Simulation summary

RbKCuP (P21/m) by TPSSh => calculated band gap 1.79 eV
PbMg2Se2Te (Immm), +1.5% uniaxial strain along [001] by mTASK => electron effective mass 0.14 m_e
monoclinic barium strontium gold silicide BaSr$_3$Au$_4$Si$_4$ (C2/m) by SevenNet-l3i5 (machine-learned potential) => formation energy -0.62 eV/atom
CuPt-ordered In2AsSb (R3m) by r2SCAN => volumetric mass density 5.557 g cm⁻³, mean nearest-neighbour distance 2.697 Å, lattice parameter a 4.481 Å, lattice parameter c 21.98 Å, minimum In–neighbor distance d$_{min}$ 2.647 Å